Computed values

Crystal	System	Method	Remark	Log10 of the uptake rate on Ru(0001) over that on ZrO2 (150 °C)	Log10 of the uptake rate on Ru(0001) over that on ZrO2 (250 °C)	Log10 of the uptake rate on Ru(0001) over that on ZrO2 (350 °C)
adsorbate-free Ru(0001) paired with hydroxylated monoclinic-phase ZrO2(-111) bearing 4.5 bridging OH per square nanometre	initial uptake of bis(ethylcyclopentadienyl)ruthenium after the inhibitor 3-hexyne (100 Pa; a full layer wherever it stays), precursor at 10 Pa	transition-state theory on r²SCAN+rVV10 (no better than guessing on published processes)	this method missed its lab check on sticking probabilities; first steps on ideal surfaces, not a film's selectivity; this approach missed its lab check on selectivity; uptake on Ru(0001) is rough; uptake on ZrO2 is rough	-1.0	-0.7	-0.6